{"formula": "reaction HCOOH* → CHOH* + O* on Rh(111) precovered with 1.3 hfac per nm²", "case": "1.57 nm² cell, hfac: hexafluoroacetylacetonate", "xc": "rev-vdW-DF2", "remark": "the barrier may be too high, as the path starts above the reactants' lowest state", "stretched O-C bond length in the TS geometry (bond breaking) [Å]": 1.99, "absolute value of the transition-state imaginary frequency, frozen slab [1/cm]": 400, "transition-state net Bader charge of the adsorbate [e]": -0.44, "ZPVE correction to the forward barrier height [eV]": -0.05}